Calculated properties

HSE06 hybrid DFT predicts that N on C's site in 3C-SiC (space group F-43m) (in its lowest form at each charge) (remark: not checked against measurements) has a relaxation volume (charge +1, Fermi level at the valence band top) of -2.8 Å³, a relaxation volume (charge +1, Fermi level at the conduction band bottom) of -3.2 Å³, a slope of the formation energy with tensile biaxial strain in the (001) plane (charge +1, Fermi level at the valence band top) of 55 meV/% and a slope of the formation energy with tensile strain under uniaxial stress along [110] (charge +1, Fermi level at the valence band top) of 29 meV/%.
GGA-PBEsol predicts that Mg_W-Va_W in W (tungsten) (most stable configuration on the diffusion path) (remark: this method missed its lab check) has a relaxation volume of -4.6 Å³.
r2SCAN meta-GGA gives the point defect Cu_i in monoclinic gallium oxide (most stable configuration on the diffusion path) (remark: a rival form or path lies close; not checked against measurements) a relaxation volume (charge +2, Fermi level at the valence band top) of 12.8 Å³ and a relaxation volume (charge +2, Fermi level at the conduction band bottom) of 27.2 Å³.
r2SCAN meta-GGA predicts that B on Ga's site next to F on N's site in wurtzite GaN (space group P63mc) (in its lowest form at each charge) (remark: not checked against measurements) has a relaxation volume (charge +2, Fermi level at the valence band top) of -3.7 Å³, a relaxation volume (charge +2, Fermi level at the conduction band bottom) of 7.7 Å³, a slope of the formation energy with tensile biaxial strain in the (001) plane (charge +2, Fermi level at the valence band top) of -42 meV/%, a slope of the formation energy with tensile strain under uniaxial stress along [100] (charge +2, Fermi level at the valence band top, minimum over orientations) of -50 meV/% and a slope of the formation energy with tensile strain under uniaxial stress along [100] (charge +2, Fermi level at the valence band top, maximum over orientations) of 58 meV/%.
HSE06 hybrid DFT predicts that Va_O-Va_O in monoclinic hafnium oxide (most stable geometry for each charge state) (remark: the pair may not be bound; not checked against measurements) has a relaxation volume (charge +3, Fermi level at the valence band top) of 0.2 Å³ and a relaxation volume (charge +3, Fermi level at the conduction band bottom) of 0.4 Å³.
DD-r²SCAN predicts that the point defect Al_Si in beta-silicon nitride (most stable geometry for each charge state) (remark: not checked against measurements) has a relaxation volume (charge -1, Fermi level at the valence band top) of 4.6 Å³, a relaxation volume (charge -1, Fermi level at the conduction band bottom) of 2.4 Å³, a slope of the formation energy with tensile biaxial strain in the (001) plane (charge -1, Fermi level at the valence band top) of -101 meV/%, a slope of the formation energy with tensile strain under uniaxial stress along [100] (charge -1, Fermi level at the valence band top, minimum over orientations) of -43 meV/% and a slope of the formation energy with tensile strain under uniaxial stress along [100] (charge -1, Fermi level at the valence band top, maximum over orientations) of -12 meV/%.
r2SCAN meta-GGA gives interstitial hydrogen diffusion in RuAl (ruthenium aluminide) (space group #221) (at the top of the highest barrier on the 3D diffusion pathway, 3 Ru and 2 Al neighboring H) (remark: rough, from a coarse k-mesh) a relaxation volume of 2.8 Å³.
HSE06 hybrid DFT gives the point defect C_O in ZnO (zinc oxide) (most stable geometry for each charge state) (remark: not checked against measurements) a relaxation volume (charge -1, Fermi level at the valence band top) of 3.0 Å³, a relaxation volume (charge -1, Fermi level at the conduction band bottom) of 0.4 Å³, a slope of the formation energy with tensile biaxial strain in the (001) plane (charge -1, Fermi level at the valence band top) of -23 meV/%, a slope of the formation energy with tensile strain under uniaxial stress along [100] (charge -1, Fermi level at the valence band top, minimum over orientations) of -28 meV/% and a slope of the formation energy with tensile strain under uniaxial stress along [100] (charge -1, Fermi level at the valence band top, maximum over orientations) of 4 meV/%.
r2SCAN meta-GGA gives the point defect Al_Nb in Nb (niobium) (remark: the same calculation in PBEsol missed its lab check) a relaxation volume of -2.5 Å³, a slope of the formation energy with tensile biaxial strain in the (110) plane of 13 meV/% and a slope of the formation energy with tensile strain under uniaxial stress along [100] of 8 meV/%.
r2SCAN meta-GGA gives Hf on Al's site in alpha-Al2O3 (space group R-3c) (in its lowest form at each charge) (remark: not checked against measurements) a relaxation volume (charge 0) of 11.2 Å³.
GGA-PBEsol predicts that S on Co's site in B20 CoSi (space group P213) (remark: not checked against measurements) has a relaxation volume of 9.0 Å³, a slope of the formation energy with tensile biaxial strain in the (001) plane (minimum over orientations) of -190 meV/%, a slope of the formation energy with tensile biaxial strain in the (001) plane (maximum over orientations) of -150 meV/%, a slope of the formation energy with tensile strain under uniaxial stress along [100] (minimum over orientations) of -69 meV/% and a slope of the formation energy with tensile strain under uniaxial stress along [100] (maximum over orientations) of -41 meV/%.
r2SCAN meta-GGA gives the point defect Cr_Ti in C54 titanium disilicide (remark: not checked against measurements) a relaxation volume of -7.5 Å³, a local moment on the solute of 0.7 μB, a change in the total moment from the defect of 0.3 μB, a slope of the formation energy with tensile biaxial strain in the (001) plane of 112 meV/% and a slope of the formation energy with tensile strain under uniaxial stress along [100] of 53 meV/%.
r2SCAN meta-GGA predicts that C_N-Va_B in BN (boron nitride) (space group #216) (most stable geometry for each charge state) (remark: not checked against measurements) has a relaxation volume (charge 0) of 2.5 Å³, a slope of the formation energy with tensile biaxial strain in the (001) plane (charge 0) of -96 meV/%, a slope of the formation energy with tensile strain under uniaxial stress along [110] (charge 0, minimum over orientations) of -79 meV/% and a slope of the formation energy with tensile strain under uniaxial stress along [110] (charge 0, maximum over orientations) of -18 meV/%.
r2SCAN meta-GGA predicts that Ga_In-Va_In in InP (indium phosphide) (most stable configuration on the diffusion path) (remark: this method missed its lab check) has a relaxation volume (charge -3, Fermi level at the valence band top) of -31.1 Å³ and a relaxation volume (charge -3, Fermi level at the conduction band bottom) of -72.2 Å³.
HSE06 hybrid DFT gives the point defect Ni_La in hexagonal lanthanum oxide (space group #164) (most stable geometry for each charge state) (remark: not checked against measurements) a relaxation volume (charge 0) of -2.5 Å³.
r2SCAN meta-GGA gives the point defect W_Nb in NbSi2 (niobium disilicide) (space group #180) a relaxation volume (243-site supercell) of -4.1 Å³, a distance from the defect atom to the nearest Si atom of 2.59 Å and a Bader charge of the W defect atom of 0.21 e.
RPBE predicts that the point defect S_Ir in Ir (iridium) (remark: the same calculation in PBEsol missed its lab check) has a relaxation volume of 2.4 Å³, a slope of the formation energy with tensile biaxial strain in the (111) plane of -76 meV/%, a slope of the formation energy with tensile strain under uniaxial stress along [100] (minimum over orientations) of -37 meV/% and a slope of the formation energy with tensile strain under uniaxial stress along [100] (maximum over orientations) of -15 meV/%.
r2SCAN meta-GGA gives interstitial O in Ru2Si (space group Pnma) a relaxation volume (192-site supercell) of 9.3 Å³, a distance from the defect atom to the nearest Si atom of 1.68 Å and a Bader charge of the O defect atom of -1.34 e.
r2SCAN meta-GGA predicts that interstitial O in Ta2N (space group P-31m) (most stable site, O next to 6 Ta and 2 N) (remark: rough, from a coarse k-mesh) has a relaxation volume of 3.4 Å³.
RPBE gives the point defect H_N in TiN (titanium nitride) (remark: not checked against measurements) a relaxation volume of -0.3 Å³, a slope of the formation energy with tensile biaxial strain in the (001) plane of 7 meV/% and a slope of the formation energy with tensile strain under uniaxial stress along [100] of 3 meV/%.
DD-r²SCAN gives B_Si-Cu_i in quartz (silica) (space group #154) (most stable geometry for each charge state) (remark: not checked against measurements) a relaxation volume (charge 0) of -5.6 Å³, a slope of the formation energy with tensile biaxial strain in the (001) plane (charge 0) of 3 meV/%, a slope of the formation energy with tensile strain under uniaxial stress along [100] (charge 0, minimum over orientations) of -23 meV/% and a slope of the formation energy with tensile strain under uniaxial stress along [100] (charge 0, maximum over orientations) of 13 meV/%.
r2SCAN meta-GGA gives the point defect C_i in zincblende Si0.5Ge0.5 (atomically ordered alloy, minimum-energy site along the migration pathway) (remark: not checked against measurements) a relaxation volume (charge 0) of 9.7 Å³.
GGA-PBEsol predicts that interstitial Ge in cubic Y2O3 (space group Ia-3) (in the lowest form on its migration path) (remark: not checked against measurements) has a relaxation volume (charge +4, Fermi level at the valence band top) of 22.7 Å³ and a relaxation volume (charge +4, Fermi level at the conduction band bottom) of 39.1 Å³.
HSE06 hybrid DFT predicts that interstitial Mg in cubic BAs (space group F-43m) (in the lowest form on its migration path) (remark: not checked against measurements) has a relaxation volume (charge +2, Fermi level at the valence band top) of 17.4 Å³ and a relaxation volume (charge +2, Fermi level at the conduction band bottom) of 15.2 Å³.